Relaxed structures from a DFT study of an adlayer of IrCp on Ir(100)

They can include metastable forms and reference structures, such as a clean host or a free molecule. Learned potentials proposed many of the starting structures, and made any amorphous part.

A slab (C5H5Ir81), relaxed in rev-vdW-DF2 with the first 48 atoms held:
91
Lattice="10.9144 0 0 0 10.9144 0 0 0 27.5" pbc="T T F"
Ir 0 0 6
Ir 2.729 0 6
Ir 5.457 0 6
Ir 8.186 0 6
Ir 0 2.729 6
Ir 2.729 2.729 6
Ir 5.457 2.729 6
Ir 8.186 2.729 6
Ir 0 5.457 6
Ir 2.729 5.457 6
Ir 5.457 5.457 6
Ir 8.186 5.457 6
Ir 0 8.186 6
Ir 2.729 8.186 6
Ir 5.457 8.186 6
Ir 8.186 8.186 6
Ir 1.364 1.364 7.929
Ir 4.093 1.364 7.929
Ir 6.822 1.364 7.929
Ir 9.55 1.364 7.929
Ir 1.364 4.093 7.929
Ir 4.093 4.093 7.929
Ir 6.822 4.093 7.929
Ir 9.55 4.093 7.929
Ir 1.364 6.822 7.929
Ir 4.093 6.822 7.929
Ir 6.822 6.822 7.929
Ir 9.55 6.822 7.929
Ir 1.364 9.55 7.929
Ir 4.093 9.55 7.929
Ir 6.822 9.55 7.929
Ir 9.55 9.55 7.929
Ir 0 0 9.859
Ir 2.729 0 9.859
Ir 5.457 0 9.859
Ir 8.186 0 9.859
Ir 0 2.729 9.859
Ir 2.729 2.729 9.859
Ir 5.457 2.729 9.859
Ir 8.186 2.729 9.859
Ir 0 5.457 9.859
Ir 2.729 5.457 9.859
Ir 5.457 5.457 9.859
Ir 8.186 5.457 9.859
Ir 0 8.186 9.859
Ir 2.729 8.186 9.859
Ir 5.457 8.186 9.859
Ir 8.186 8.186 9.859
Ir 1.372 1.363 11.829
Ir 4.093 1.365 11.818
Ir 6.815 1.363 11.829
Ir 9.55 1.364 11.827
Ir 1.357 4.099 11.806
Ir 4.093 4.086 11.829
Ir 6.828 4.099 11.806
Ir 9.55 4.093 11.819
Ir 1.364 6.822 11.819
Ir 4.093 6.822 11.826
Ir 6.822 6.822 11.819
Ir 9.55 6.821 11.817
Ir 1.357 9.542 11.806
Ir 6.829 9.542 11.806
Ir 9.55 9.549 11.818
Ir 4.093 9.557 11.829
Ir 0.004 2.733 13.637
Ir 8.182 2.733 13.637
Ir 0 5.457 13.64
Ir 2.724 5.455 13.637
Ir 5.462 5.455 13.636
Ir 8.186 5.457 13.64
Ir 0 8.185 13.64
Ir 2.724 8.19 13.637
Ir 5.462 8.19 13.637
Ir 8.186 8.185 13.64
Ir 0.003 10.909 13.637
Ir 8.183 10.909 13.636
Ir 2.721 2.738 13.691
Ir 5.466 2.739 13.69
Ir 2.721 10.908 13.693
Ir 5.465 10.908 13.692
Ir 4.096 1.35 15.441
C 4.113 0.171 17.296
H 1.91 0.67 17.289
H 6.306 0.708 17.269
C 2.942 1.011 17.306
C 5.269 1.031 17.295
C 3.378 2.378 17.314
C 4.809 2.39 17.308
H 2.734 3.253 17.283
H 5.439 3.275 17.271
H 4.122 9.999 17.284

A slab (C10H10Ir82), relaxed in rev-vdW-DF2 with the first 48 atoms held:
102
Lattice="10.9144 0 0 0 10.9144 0 0 0 27.5" pbc="T T F"
Ir 0 0 6
Ir 2.729 0 6
Ir 5.457 0 6
Ir 8.186 0 6
Ir 0 2.729 6
Ir 2.729 2.729 6
Ir 5.457 2.729 6
Ir 8.186 2.729 6
Ir 0 5.457 6
Ir 2.729 5.457 6
Ir 5.457 5.457 6
Ir 8.186 5.457 6
Ir 0 8.186 6
Ir 2.729 8.186 6
Ir 5.457 8.186 6
Ir 8.186 8.186 6
Ir 1.364 1.364 7.929
Ir 4.093 1.364 7.929
Ir 6.822 1.364 7.929
Ir 9.55 1.364 7.929
Ir 1.364 4.093 7.929
Ir 4.093 4.093 7.929
Ir 6.822 4.093 7.929
Ir 9.55 4.093 7.929
Ir 1.364 6.822 7.929
Ir 4.093 6.822 7.929
Ir 6.822 6.822 7.929
Ir 9.55 6.822 7.929
Ir 1.364 9.55 7.929
Ir 4.093 9.55 7.929
Ir 6.822 9.55 7.929
Ir 9.55 9.55 7.929
Ir 0 0 9.859
Ir 2.729 0 9.859
Ir 5.457 0 9.859
Ir 8.186 0 9.859
Ir 0 2.729 9.859
Ir 2.729 2.729 9.859
Ir 5.457 2.729 9.859
Ir 8.186 2.729 9.859
Ir 0 5.457 9.859
Ir 2.729 5.457 9.859
Ir 5.457 5.457 9.859
Ir 8.186 5.457 9.859
Ir 0 8.186 9.859
Ir 2.729 8.186 9.859
Ir 5.457 8.186 9.859
Ir 8.186 8.186 9.859
Ir 1.356 1.357 11.804
Ir 4.086 1.377 11.814
Ir 6.829 1.351 11.814
Ir 9.558 1.371 11.804
Ir 1.371 4.093 11.825
Ir 4.094 4.093 11.816
Ir 6.816 4.094 11.833
Ir 9.552 4.093 11.824
Ir 1.357 6.829 11.804
Ir 4.086 6.808 11.815
Ir 6.829 6.835 11.814
Ir 9.558 6.814 11.804
Ir 4.098 9.549 11.834
Ir 9.544 9.55 11.824
Ir 1.362 9.55 11.824
Ir 6.82 9.55 11.816
Ir 2.726 0.007 13.632
Ir 10.91 0.004 13.636
Ir 0.005 2.725 13.636
Ir 8.188 2.722 13.632
Ir 0.005 5.461 13.636
Ir 8.189 5.465 13.632
Ir 2.726 8.178 13.632
Ir 10.91 8.182 13.636
Ir 5.455 0.011 13.687
Ir 8.192 0.011 13.686
Ir 2.723 2.717 13.686
Ir 5.46 2.717 13.686
Ir 2.723 5.467 13.688
Ir 5.46 5.467 13.688
Ir 5.455 8.175 13.688
Ir 8.192 8.176 13.687
Ir 4.062 4.096 15.443
Ir 6.854 9.546 15.443
H 3.203 1.93 17.245
H 1.755 4.224 17.222
H 9.167 9.419 17.214
H 5.075 0.099 17.334
H 7.706 0.79 17.257
H 5.838 2.606 17.319
C 3.609 2.938 17.29
C 4.997 3.294 17.338
C 2.838 4.153 17.268
C 5.093 4.721 17.342
C 3.762 5.259 17.3
H 6.017 5.292 17.335
H 3.49 6.311 17.275
H 7.443 7.322 17.258
H 4.911 8.326 17.333
C 7.166 8.372 17.291
C 5.832 8.902 17.342
C 8.083 9.483 17.264
C 5.92 10.33 17.346
C 7.306 10.694 17.295

A slab (C10H10Ir82), relaxed in rev-vdW-DF2 with the first 48 atoms held:
102
Lattice="10.9144 0 0 0 10.9144 0 0 0 27.5" pbc="T T F"
Ir 0 0 6
Ir 2.729 0 6
Ir 5.457 0 6
Ir 8.186 0 6
Ir 0 2.729 6
Ir 2.729 2.729 6
Ir 5.457 2.729 6
Ir 8.186 2.729 6
Ir 0 5.457 6
Ir 2.729 5.457 6
Ir 5.457 5.457 6
Ir 8.186 5.457 6
Ir 0 8.186 6
Ir 2.729 8.186 6
Ir 5.457 8.186 6
Ir 8.186 8.186 6
Ir 1.364 1.364 7.929
Ir 4.093 1.364 7.929
Ir 6.822 1.364 7.929
Ir 9.55 1.364 7.929
Ir 1.364 4.093 7.929
Ir 4.093 4.093 7.929
Ir 6.822 4.093 7.929
Ir 9.55 4.093 7.929
Ir 1.364 6.822 7.929
Ir 4.093 6.822 7.929
Ir 6.822 6.822 7.929
Ir 9.55 6.822 7.929
Ir 1.364 9.55 7.929
Ir 4.093 9.55 7.929
Ir 6.822 9.55 7.929
Ir 9.55 9.55 7.929
Ir 0 0 9.859
Ir 2.729 0 9.859
Ir 5.457 0 9.859
Ir 8.186 0 9.859
Ir 0 2.729 9.859
Ir 2.729 2.729 9.859
Ir 5.457 2.729 9.859
Ir 8.186 2.729 9.859
Ir 0 5.457 9.859
Ir 2.729 5.457 9.859
Ir 5.457 5.457 9.859
Ir 8.186 5.457 9.859
Ir 0 8.186 9.859
Ir 2.729 8.186 9.859
Ir 5.457 8.186 9.859
Ir 8.186 8.186 9.859
Ir 1.364 1.365 11.79
Ir 4.093 1.372 11.827
Ir 6.821 1.365 11.789
Ir 9.549 1.356 11.828
Ir 1.372 4.094 11.827
Ir 4.092 4.092 11.813
Ir 6.813 4.094 11.826
Ir 9.55 4.093 11.832
Ir 1.364 6.822 11.79
Ir 4.093 6.813 11.827
Ir 6.821 6.822 11.789
Ir 9.549 6.83 11.826
Ir 4.093 9.55 11.832
Ir 1.356 9.551 11.828
Ir 6.83 9.55 11.826
Ir 9.551 9.55 11.813
Ir 2.722 0.007 13.633
Ir 5.465 0.007 13.633
Ir 0.007 2.722 13.634
Ir 8.178 2.722 13.633
Ir 0.006 5.465 13.633
Ir 8.178 5.464 13.633
Ir 2.722 8.178 13.633
Ir 5.465 8.179 13.633
Ir 0.008 0.007 13.688
Ir 8.179 0.007 13.688
Ir 2.72 2.719 13.687
Ir 5.465 2.72 13.687
Ir 2.72 5.464 13.688
Ir 5.464 5.463 13.689
Ir 0.009 8.178 13.687
Ir 8.179 8.177 13.687
Ir 4.095 4.106 15.441
Ir 9.534 9.555 15.441
H 7.25 9.714 17.248
H 9.027 0.865 17.277
H 5.343 2.136 17.279
H 2.642 2.267 17.275
C 4.75 3.046 17.314
C 3.32 3.115 17.315
C 5.263 4.388 17.3
C 2.938 4.497 17.299
H 6.312 4.67 17.276
H 1.919 4.875 17.265
C 4.139 5.292 17.292
H 4.189 6.377 17.269
H 8.671 7.397 17.251
H 0.39 8.03 17.29
C 9.085 8.402 17.294
C 10.479 8.736 17.323
C 8.332 9.629 17.282
C 10.596 10.162 17.325
H 0.613 10.723 17.303
C 9.273 10.721 17.3

A slab (C10H10Ir82), relaxed in rev-vdW-DF2 with the first 48 atoms held:
102
Lattice="10.9144 0 0 0 10.9144 0 0 0 27.5" pbc="T T F"
Ir 0 0 6
Ir 2.729 0 6
Ir 5.457 0 6
Ir 8.186 0 6
Ir 0 2.729 6
Ir 2.729 2.729 6
Ir 5.457 2.729 6
Ir 8.186 2.729 6
Ir 0 5.457 6
Ir 2.729 5.457 6
Ir 5.457 5.457 6
Ir 8.186 5.457 6
Ir 0 8.186 6
Ir 2.729 8.186 6
Ir 5.457 8.186 6
Ir 8.186 8.186 6
Ir 1.364 1.364 7.929
Ir 4.093 1.364 7.929
Ir 6.822 1.364 7.929
Ir 9.55 1.364 7.929
Ir 1.364 4.093 7.929
Ir 4.093 4.093 7.929
Ir 6.822 4.093 7.929
Ir 9.55 4.093 7.929
Ir 1.364 6.822 7.929
Ir 4.093 6.822 7.929
Ir 6.822 6.822 7.929
Ir 9.55 6.822 7.929
Ir 1.364 9.55 7.929
Ir 4.093 9.55 7.929
Ir 6.822 9.55 7.929
Ir 9.55 9.55 7.929
Ir 0 0 9.859
Ir 2.729 0 9.859
Ir 5.457 0 9.859
Ir 8.186 0 9.859
Ir 0 2.729 9.859
Ir 2.729 2.729 9.859
Ir 5.457 2.729 9.859
Ir 8.186 2.729 9.859
Ir 0 5.457 9.859
Ir 2.729 5.457 9.859
Ir 5.457 5.457 9.859
Ir 8.186 5.457 9.859
Ir 0 8.186 9.859
Ir 2.729 8.186 9.859
Ir 5.457 8.186 9.859
Ir 8.186 8.186 9.859
Ir 1.371 1.351 11.814
Ir 4.101 1.371 11.804
Ir 6.814 1.357 11.804
Ir 9.543 1.378 11.815
Ir 1.359 4.093 11.834
Ir 4.095 4.093 11.824
Ir 6.827 4.093 11.824
Ir 9.552 4.093 11.816
Ir 1.371 6.835 11.815
Ir 4.101 6.814 11.804
Ir 6.814 6.829 11.804
Ir 9.543 6.808 11.814
Ir 4.087 9.55 11.824
Ir 1.363 9.55 11.816
Ir 6.819 9.55 11.824
Ir 9.556 9.55 11.834
Ir 5.453 0.004 13.636
Ir 8.183 0.007 13.632
Ir 2.731 2.722 13.632
Ir 5.462 2.725 13.636
Ir 2.731 5.465 13.632
Ir 5.462 5.461 13.636
Ir 5.453 8.182 13.636
Ir 8.183 8.179 13.632
Ir 2.735 0.011 13.686
Ir 10.912 0.011 13.687
Ir 0.002 2.719 13.688
Ir 8.18 2.719 13.687
Ir 0.003 5.468 13.687
Ir 8.18 5.469 13.685
Ir 2.734 8.176 13.687
Ir 10.912 8.176 13.688
Ir 9.516 4.093 15.443
Ir 1.398 9.55 15.443
H 2.174 0.831 17.238
H 7.195 4.053 17.207
H 8.733 6.288 17.235
H 3.717 9.513 17.209
H 10.485 0.046 17.327
H 8.845 1.9 17.277
C 9.159 2.941 17.302
C 8.28 4.081 17.26
C 10.472 4.854 17.342
C 9.099 5.266 17.283
H 0.424 5.51 17.328
H 2.072 7.357 17.274
H 10.419 8.267 17.348
C 1.756 8.396 17.3
C 2.632 9.539 17.261
C 0.439 10.308 17.341
C 1.811 10.722 17.285
H 0.496 2.816 17.352
C 10.509 3.424 17.352
C 0.404 8.877 17.35

A slab (C10H10Ir82), relaxed in rev-vdW-DF2 with the first 48 atoms held:
102
Lattice="10.9144 0 0 0 10.9144 0 0 0 27.5" pbc="T T F"
Ir 0 0 6
Ir 2.729 0 6
Ir 5.457 0 6
Ir 8.186 0 6
Ir 0 2.729 6
Ir 2.729 2.729 6
Ir 5.457 2.729 6
Ir 8.186 2.729 6
Ir 0 5.457 6
Ir 2.729 5.457 6
Ir 5.457 5.457 6
Ir 8.186 5.457 6
Ir 0 8.186 6
Ir 2.729 8.186 6
Ir 5.457 8.186 6
Ir 8.186 8.186 6
Ir 1.364 1.364 7.929
Ir 4.093 1.364 7.929
Ir 6.822 1.364 7.929
Ir 9.55 1.364 7.929
Ir 1.364 4.093 7.929
Ir 4.093 4.093 7.929
Ir 6.822 4.093 7.929
Ir 9.55 4.093 7.929
Ir 1.364 6.822 7.929
Ir 4.093 6.822 7.929
Ir 6.822 6.822 7.929
Ir 9.55 6.822 7.929
Ir 1.364 9.55 7.929
Ir 4.093 9.55 7.929
Ir 6.822 9.55 7.929
Ir 9.55 9.55 7.929
Ir 0 0 9.859
Ir 2.729 0 9.859
Ir 5.457 0 9.859
Ir 8.186 0 9.859
Ir 0 2.729 9.859
Ir 2.729 2.729 9.859
Ir 5.457 2.729 9.859
Ir 8.186 2.729 9.859
Ir 0 5.457 9.859
Ir 2.729 5.457 9.859
Ir 5.457 5.457 9.859
Ir 8.186 5.457 9.859
Ir 0 8.186 9.859
Ir 2.729 8.186 9.859
Ir 5.457 8.186 9.859
Ir 8.186 8.186 9.859
Ir 1.357 1.351 11.815
Ir 4.1 1.378 11.815
Ir 6.829 1.357 11.804
Ir 9.542 1.371 11.804
Ir 1.37 4.093 11.834
Ir 4.091 4.093 11.816
Ir 6.815 4.093 11.824
Ir 9.548 4.093 11.824
Ir 1.357 6.835 11.814
Ir 4.1 6.808 11.814
Ir 6.83 6.829 11.804
Ir 9.542 6.814 11.804
Ir 4.087 9.55 11.834
Ir 9.556 9.55 11.824
Ir 1.366 9.55 11.816
Ir 6.824 9.55 11.824
Ir 5.46 0.007 13.632
Ir 8.19 0.004 13.636
Ir 8.181 2.725 13.636
Ir 10.912 2.722 13.632
Ir 8.181 5.461 13.636
Ir 10.912 5.465 13.632
Ir 5.46 8.178 13.632
Ir 8.19 8.182 13.636
Ir 2.731 0.011 13.687
Ir 10.909 0.011 13.687
Ir 2.726 2.718 13.687
Ir 5.463 2.718 13.687
Ir 2.726 5.468 13.687
Ir 5.463 5.468 13.686
Ir 2.731 8.175 13.687
Ir 10.909 8.176 13.687
Ir 4.125 4.097 15.443
Ir 1.333 9.546 15.443
H 6.44 4.201 17.212
H 9.933 9.431 17.213
H 3.123 0.082 17.336
H 0.496 0.792 17.259
H 4.952 1.933 17.259
H 2.328 2.656 17.337
C 4.564 2.947 17.296
C 3.182 3.329 17.347
C 5.356 4.149 17.263
C 3.112 4.758 17.342
H 2.199 5.346 17.333
C 4.452 5.271 17.29
H 4.742 6.318 17.255
H 0.727 7.323 17.256
H 3.266 8.307 17.332
C 1.012 8.371 17.29
C 2.35 8.891 17.341
C 0.103 9.488 17.263
C 2.273 10.32 17.346
C 0.889 10.694 17.296

A slab (C15H15Ir83), relaxed in rev-vdW-DF2 with the first 48 atoms held:
113
Lattice="10.9144 0 0 0 10.9144 0 0 0 27.5" pbc="T T F"
Ir 0 0 6
Ir 2.729 0 6
Ir 5.457 0 6
Ir 8.186 0 6
Ir 0 2.729 6
Ir 2.729 2.729 6
Ir 5.457 2.729 6
Ir 8.186 2.729 6
Ir 0 5.457 6
Ir 2.729 5.457 6
Ir 5.457 5.457 6
Ir 8.186 5.457 6
Ir 0 8.186 6
Ir 2.729 8.186 6
Ir 5.457 8.186 6
Ir 8.186 8.186 6
Ir 1.364 1.364 7.929
Ir 4.093 1.364 7.929
Ir 6.822 1.364 7.929
Ir 9.55 1.364 7.929
Ir 1.364 4.093 7.929
Ir 4.093 4.093 7.929
Ir 6.822 4.093 7.929
Ir 9.55 4.093 7.929
Ir 1.364 6.822 7.929
Ir 4.093 6.822 7.929
Ir 6.822 6.822 7.929
Ir 9.55 6.822 7.929
Ir 1.364 9.55 7.929
Ir 4.093 9.55 7.929
Ir 6.822 9.55 7.929
Ir 9.55 9.55 7.929
Ir 0 0 9.859
Ir 2.729 0 9.859
Ir 5.457 0 9.859
Ir 8.186 0 9.859
Ir 0 2.729 9.859
Ir 2.729 2.729 9.859
Ir 5.457 2.729 9.859
Ir 8.186 2.729 9.859
Ir 0 5.457 9.859
Ir 2.729 5.457 9.859
Ir 5.457 5.457 9.859
Ir 8.186 5.457 9.859
Ir 0 8.186 9.859
Ir 2.729 8.186 9.859
Ir 5.457 8.186 9.859
Ir 8.186 8.186 9.859
Ir 1.374 1.365 11.813
Ir 4.093 1.369 11.814
Ir 6.809 1.367 11.816
Ir 9.549 1.357 11.83
Ir 1.351 4.091 11.793
Ir 4.093 4.101 11.832
Ir 6.834 4.088 11.794
Ir 9.55 4.092 11.823
Ir 1.377 6.808 11.814
Ir 4.093 6.824 11.812
Ir 6.811 6.807 11.811
Ir 9.549 6.823 11.827
Ir 1.345 9.548 11.803
Ir 4.093 9.56 11.836
Ir 6.842 9.55 11.802
Ir 9.552 9.55 11.813
Ir 0.005 2.728 13.632
Ir 8.181 2.729 13.634
Ir 0.007 5.455 13.635
Ir 8.178 5.455 13.634
Ir 2.723 0.005 13.691
Ir 5.463 0.01 13.694
Ir 2.709 2.743 13.662
Ir 5.472 2.737 13.672
Ir 2.725 5.463 13.697
Ir 5.462 5.458 13.694
Ir 0.013 8.181 13.678
Ir 2.712 8.191 13.666
Ir 5.48 8.197 13.657
Ir 8.175 8.181 13.679
Ir 0.011 10.913 13.689
Ir 8.179 10.912 13.692
Ir 9.54 9.537 15.447
Ir 4.058 1.401 15.454
Ir 4.127 6.845 15.45
H 3.205 3.87 16.695
H 5.03 9.3 16.695
C 3.585 2.901 17.006
H 5.823 3.193 17.006
C 4.634 8.338 17.008
H 2.42 8.704 16.973
H 1.705 1.686 17.171
C 2.789 1.726 17.231
C 4.967 2.543 17.169
H 6.47 7.041 17.188
C 5.391 7.138 17.238
H 8.653 7.349 17.22
H 0.358 7.895 17.239
C 3.243 8.019 17.155
H 9.123 0.81 17.35
C 9.082 8.345 17.282
C 10.481 8.636 17.301
C 8.366 9.593 17.31
H 7.286 9.705 17.303
C 10.643 10.058 17.333
H 0.674 10.592 17.315
C 9.337 10.659 17.338
C 3.683 0.641 17.529
C 5.026 1.149 17.484
C 4.462 6.082 17.526
C 3.133 6.627 17.465
H 2.207 6.076 17.614
H 5.937 0.582 17.654
H 4.725 5.064 17.788
H 3.394 10.543 17.789

A slab (C15H15Ir83), relaxed in rev-vdW-DF2 with the first 48 atoms held:
113
Lattice="10.9144 0 0 0 10.9144 0 0 0 27.5" pbc="T T F"
Ir 0 0 6
Ir 2.729 0 6
Ir 5.457 0 6
Ir 8.186 0 6
Ir 0 2.729 6
Ir 2.729 2.729 6
Ir 5.457 2.729 6
Ir 8.186 2.729 6
Ir 0 5.457 6
Ir 2.729 5.457 6
Ir 5.457 5.457 6
Ir 8.186 5.457 6
Ir 0 8.186 6
Ir 2.729 8.186 6
Ir 5.457 8.186 6
Ir 8.186 8.186 6
Ir 1.364 1.364 7.929
Ir 4.093 1.364 7.929
Ir 6.822 1.364 7.929
Ir 9.55 1.364 7.929
Ir 1.364 4.093 7.929
Ir 4.093 4.093 7.929
Ir 6.822 4.093 7.929
Ir 9.55 4.093 7.929
Ir 1.364 6.822 7.929
Ir 4.093 6.822 7.929
Ir 6.822 6.822 7.929
Ir 9.55 6.822 7.929
Ir 1.364 9.55 7.929
Ir 4.093 9.55 7.929
Ir 6.822 9.55 7.929
Ir 9.55 9.55 7.929
Ir 0 0 9.859
Ir 2.729 0 9.859
Ir 5.457 0 9.859
Ir 8.186 0 9.859
Ir 0 2.729 9.859
Ir 2.729 2.729 9.859
Ir 5.457 2.729 9.859
Ir 8.186 2.729 9.859
Ir 0 5.457 9.859
Ir 2.729 5.457 9.859
Ir 5.457 5.457 9.859
Ir 8.186 5.457 9.859
Ir 0 8.186 9.859
Ir 2.729 8.186 9.859
Ir 5.457 8.186 9.859
Ir 8.186 8.186 9.859
Ir 1.363 1.365 11.828
Ir 4.093 1.364 11.824
Ir 6.829 1.363 11.83
Ir 9.55 1.365 11.813
Ir 1.377 4.105 11.814
Ir 4.095 4.079 11.793
Ir 6.82 4.101 11.812
Ir 9.553 4.073 11.803
Ir 1.363 6.821 11.812
Ir 4.086 6.823 11.832
Ir 6.818 6.821 11.814
Ir 9.542 6.822 11.836
Ir 1.379 9.539 11.811
Ir 6.819 9.537 11.817
Ir 4.097 9.562 11.794
Ir 9.55 9.57 11.801
Ir 2.73 2.735 13.635
Ir 5.458 2.733 13.632
Ir 2.731 10.907 13.634
Ir 5.457 10.909 13.634
Ir 0.003 2.74 13.682
Ir 8.188 2.739 13.689
Ir 5.443 5.437 13.66
Ir 8.184 5.449 13.687
Ir 10.911 5.441 13.668
Ir 2.724 5.453 13.695
Ir 2.73 8.191 13.693
Ir 5.452 8.198 13.677
Ir 8.177 8.191 13.694
Ir 10.905 8.208 13.658
Ir 0.005 10.904 13.678
Ir 8.187 10.905 13.688
Ir 9.56 1.348 15.447
Ir 1.342 6.856 15.45
Ir 6.786 6.778 15.454
H 4.307 6.02 16.706
H 9.786 7.641 16.724
H 10.529 5.069 17.032
C 5.3 6.329 17.015
C 10.773 7.301 17.026
H 6.407 4.374 17.064
H 5.145 8.579 17.13
H 0.825 0.443 17.218
C 6.429 5.455 17.182
C 0.255 5.932 17.188
C 5.745 7.678 17.234
C 1.019 8.125 17.226
H 1.058 9.207 17.157
H 9.398 9.955 17.218
C 9.498 0.12 17.27
H 7.356 0.846 17.308
C 10.736 0.854 17.281
C 8.418 1.075 17.319
C 10.424 2.248 17.34
H 0.242 3.048 17.319
C 9 2.389 17.362
H 8.452 3.327 17.373
C 1.656 5.903 17.477
C 7.57 6.267 17.498
C 2.129 7.259 17.508
C 7.143 7.638 17.526
H 2.257 5.009 17.629
H 8.571 5.908 17.711
H 3.137 7.584 17.738
H 7.768 8.502 17.734

A slab (C15H15Ir83), relaxed in rev-vdW-DF2 with the first 48 atoms held:
113
Lattice="10.9144 0 0 0 10.9144 0 0 0 27.5" pbc="T T F"
Ir 0 0 6
Ir 2.729 0 6
Ir 5.457 0 6
Ir 8.186 0 6
Ir 0 2.729 6
Ir 2.729 2.729 6
Ir 5.457 2.729 6
Ir 8.186 2.729 6
Ir 0 5.457 6
Ir 2.729 5.457 6
Ir 5.457 5.457 6
Ir 8.186 5.457 6
Ir 0 8.186 6
Ir 2.729 8.186 6
Ir 5.457 8.186 6
Ir 8.186 8.186 6
Ir 1.364 1.364 7.929
Ir 4.093 1.364 7.929
Ir 6.822 1.364 7.929
Ir 9.55 1.364 7.929
Ir 1.364 4.093 7.929
Ir 4.093 4.093 7.929
Ir 6.822 4.093 7.929
Ir 9.55 4.093 7.929
Ir 1.364 6.822 7.929
Ir 4.093 6.822 7.929
Ir 6.822 6.822 7.929
Ir 9.55 6.822 7.929
Ir 1.364 9.55 7.929
Ir 4.093 9.55 7.929
Ir 6.822 9.55 7.929
Ir 9.55 9.55 7.929
Ir 0 0 9.859
Ir 2.729 0 9.859
Ir 5.457 0 9.859
Ir 8.186 0 9.859
Ir 0 2.729 9.859
Ir 2.729 2.729 9.859
Ir 5.457 2.729 9.859
Ir 8.186 2.729 9.859
Ir 0 5.457 9.859
Ir 2.729 5.457 9.859
Ir 5.457 5.457 9.859
Ir 8.186 5.457 9.859
Ir 0 8.186 9.859
Ir 2.729 8.186 9.859
Ir 5.457 8.186 9.859
Ir 8.186 8.186 9.859
Ir 1.362 1.365 11.813
Ir 4.071 1.365 11.802
Ir 6.821 1.373 11.836
Ir 9.568 1.362 11.803
Ir 1.366 4.086 11.83
Ir 4.105 4.096 11.816
Ir 6.821 4.097 11.813
Ir 9.54 4.095 11.812
Ir 1.364 6.821 11.824
Ir 4.08 6.817 11.794
Ir 6.821 6.829 11.832
Ir 9.563 6.82 11.793
Ir 4.103 9.536 11.81
Ir 9.537 9.537 11.815
Ir 1.364 9.552 11.828
Ir 6.821 9.552 11.812
Ir 2.733 5.458 13.634
Ir 10.909 5.457 13.632
Ir 2.736 8.184 13.634
Ir 10.907 8.184 13.635
Ir 5.433 0.011 13.655
Ir 8.2 0.004 13.67
Ir 2.736 2.726 13.691
Ir 5.451 2.738 13.693
Ir 8.192 2.733 13.689
Ir 10.902 2.728 13.686
Ir 5.442 5.464 13.673
Ir 8.205 5.471 13.662
Ir 5.451 8.185 13.691
Ir 8.188 8.192 13.698
Ir 2.737 10.911 13.681
Ir 10.901 10.911 13.679
Ir 1.371 1.357 15.447
Ir 6.858 4.131 15.454
Ir 6.779 9.575 15.451
H 5.912 1.123 16.699
H 7.62 6.614 16.703
C 6.269 0.145 17.012
C 7.287 5.628 17.012
H 8.494 0.442 17.06
H 9.222 4.494 17.135
H 5.037 5.821 17.058
H 4.39 9.817 17.106
C 8.138 4.488 17.215
C 5.925 5.207 17.196
C 5.469 9.881 17.201
C 7.644 10.696 17.201
H 10.533 10.66 17.244
C 1.808 0.195 17.307
C 0.408 0.488 17.303
C 2.525 1.441 17.321
H 3.605 1.552 17.324
C 0.248 1.91 17.311
H 10.219 2.446 17.27
C 1.556 2.509 17.321
H 1.771 3.575 17.315
H 2.234 10.111 17.272
C 7.297 3.362 17.517
C 5.934 3.811 17.501
C 6.355 8.793 17.506
C 7.701 9.297 17.497
H 5.053 3.203 17.685
H 6.05 7.78 17.738
H 8.604 8.718 17.671
H 7.633 2.359 17.756
